DFT results

Nb₃CN₂(110) surface (No. 4), 8.8 Å thick film
functional: r2SCAN+D3(BJ)
work function Φ: 3.73 eV

SrLaAuGe (F-43m), neutral La vacancy, 32-atom cell, from the pure elements
functional: PET-MAD-S 1.6 (machine-learned potential)
ΔEf: 2.60 eV